Computed values

r²SCAN gives cubic RhInSn (F-43m) an interband ε2 (0.5 eV) of 24, an interband ε2 (0.75 eV) of 20, an interband ε2 (1 eV) of 8.6, an interband ε2 (1.25 eV) of 5.1, an interband ε2 (1.5 eV) of 4.2 and an interband ε2 (2 eV) of 8.5. r²SCAN gives cubic TaNi3S4 (P-43m) a volume of 19.1 Å³ per atom. r²SCAN gives Nb5Rh4Pd (P4/mmm) a unscreened plasma energy of free electrons of 6.43 eV, a least unscreened plasma energy over polarisations of 5.46 eV, a lowest plasmon of 10.06 eV, a plasmonic quality −ε1/ε2 at 633 nm of 0.10, a sunlight absorbed by an opaque piece of 33 % and a daylight through a 10 nm film of 14 %. HSE predicts that trigonal NaCaLaH6 (P3) has a calculated band gap of 4.12 eV.